Calculations on MgLa2ZrO6 (C2/m) with DFT-PBEsol yield an energy of formation of -3.36 eV/atom. Calculations on AgScIrPt (F-43m) with DFT-HSE06 yield an energy of formation of -0.51 eV/atom. Calculations on Ca2AgIn (P4/mmm) with optB88-vdW yield an energy of formation of -0.44 eV/atom. Calculations on FeTaTeSe2 (Pm) with DFT (LDA) (remark: not the ground state; doubtful: it includes the strain energy of another functional's geometry) yield an energy of formation of -0.35 eV/atom. With AM05, we obtain for GaAl3SbAs3 (R3m) (remark: doubtful: it includes the strain energy of another functional's geometry) an energy of formation of -0.30 eV/atom. Calculations on SrPbTeO6 (P312) with DFT (LDA) (remark: doubtful: it includes the strain energy of another functional's geometry) yield an energy of formation of -1.86 eV/atom. Calculations on Sr2AuAs (Fm-3m) with PET-MAD-S 1.6 (machine-learned potential) yield an energy of formation of -1.09 eV/atom. With DFT (LDA), we obtain for Pt5NiSi3 (Amm2) (remark: doubtful: it includes the strain energy of another functional's geometry) an energy of formation of -0.67 eV/atom. With AM05, we obtain for KIrTe2 (P-3m1) an energy of formation of -0.46 eV/atom. Calculations on Ge2O3 (P21/c) with DFT-r2SCAN yield an energy of formation of -1.43 eV/atom. With DFT-HSE06, we obtain for La2NiGa3 (Pmm2) an energy of formation of -0.66 eV/atom. With PET-OMat-S (machine-learned potential), we obtain for ordered W0.5Mo0.5Ge2 (C2/m) an energy of formation of -0.03 eV/atom. With rMS-RPBEl, we obtain for TaAuCuZn (F-43m) an energy of formation of 0.02 eV/atom. With DFT-PBEsol, we obtain for BaLa2Se4 (Fd-3m) an energy of formation of -1.93 eV/atom. Calculations on TaZr3C2N2 (P-6m2) with MS1 yield an energy of formation of -1.18 eV/atom. Calculations on ordered HgSe0.75Te0.25 (R3m) with PET-OMat-S (machine-learned potential) yield an energy of formation of -0.18 eV/atom.